Simulation summary

r2SCAN predicts that chalcopyrite CuBS2 has an atomic volume of 14 Å³/atom.
r2SCAN gives Sc2TaC2N [No. 164] a magnetic moment per atom of 0.0 Bohr magnetons per atom.
r2SCAN predicts that Hf2TiPt3Zn3 [No. 194] has a volumetric mass density of 13.66 g/cc, a formation energy ΔEcp relative to the most competing phases of 72 meV/atom, an E_coh of 5.11 eV per atom and a density of states at the Fermi level of 0.35 per eV per atom.
HSE06 predicts that Sn5PoTe4 [R3m] has a minimum direct CB1–CB2 splitting near the CBM (HSE06, up to 5 eV) of 0.37 eV.
r2SCAN+U gives Ag2CuO4 [No. 88] a modulus of rigidity (G) of 21 GPa and an elastic modulus (E) of 56 GPa.
r2SCAN gives La2BiTh2SbO2NH [Pmm2] a B0 of 88 GPa.
r2SCAN predicts that Al2CTe [Pna21] has a heat of formation of -0.3 eV per atom.
HSE06 with spin-orbit coupling where it matters, at 300 K predicts that AgCd2InS4 [Cm] has an electron density-of-states effective mass (HSE06) of 0.17 m0.
r2SCAN gives YTcRu [No. 63] a volumetric mass density of 8.87 g/cc, a formation energy ΔEcp relative to the most competing phases of 13 meV/atom, an E_coh of 5.82 eV per atom and a density of states at the Fermi level of 0.78 per eV per atom.
r2SCAN gives a (100)-oriented surface of HgBeTe2 [No. 122] a surface energy per unit area of 0.4 J/m².
r2SCAN+U predicts that ordered NiTa0.25Nb0.75SbO6 [No. 3] has a maximum on-site magnetic moment of 1.72 μ_B, a saturation magnetization of 0.00 T and an E(lowest non-FM order) − E(FM) of -4 meV per magnetic atom.
r2SCAN gives the (21-30) surface of TiMo2 [P-3m1] a surface energy per unit area of 2.8 J/m².
r2SCAN+U predicts that MgNiMnF6 [No. 14] has a calculated smallest valence-to-conduction band separation at the same k-point of 3.76 eV.
r2SCAN gives ordered CuGa0.5Al0.5Se2 [No. 121] a r2SCAN electronic dielectric constant of 8.23. Experiment gives CuGa0.5Al0.5Se2 (alloy, I-42d) an electronic permittivity of 5.44 (single crystal, along c, from reflectivity at 3000-4000 cm-1, infrared reflectivity).
r2SCAN predicts that Zr3SiO8 [No. 121] has a B0 of 228 GPa.
r2SCAN predicts that TmNb3O6 [No. 182] has an atomic volume of 12 Å³/atom.